Calculated properties

## La$_2$CrGa$_6$ (#225)
PBEsol results
remark: not the ground state
cell length a: 8.886 Å

## YIr$_2$P$_2$, (100) slab, about 8 Å thick (on the ordered crystal's own axes), with Pt for the outermost Ir
HISS results
calculated bandgap: 0.00 eV